First-principles data

crystal & case & theory & shortest Zr–O bond length (central atom to ligand) [angstrom] & max. central atom-ligand distance d(Zr-O) [angstrom] & smallest O–Zr–O valence angle [degrees] & largest oxygen–zirconium–oxygen bond angle [degrees] \\
\hline
gaseous Zr(OMe)4(OMe2) & name: (dimethyl ether)tetramethoxozirconium & ωB97X-D3(BJ) & 1.933 & 2.410 & 78 & 175 \\